Computed values

TaTiHfN₃ (P3̄m1), P3̄m1 ordered phase, 0% dissimilar pairs by optB88-vdW (remark: doubtful: it includes the strain energy of another functional's geometry) -> formation energy -1.62 eV/atom
Ni₃Pt₂ (I4/mmm) by SevenNet-0 (machine-learned potential) -> formation energy 0.09 eV/atom
VBaSe₃ (P6₃/mmc), FM by optB88-vdW (remark: doubtful: it includes the strain energy of another functional's geometry) -> formation energy -1.28 eV/atom
Sn₂In₂AuSb (R3m) by PET-MAD-S 1.6 (machine-learned potential) -> formation energy -0.02 eV/atom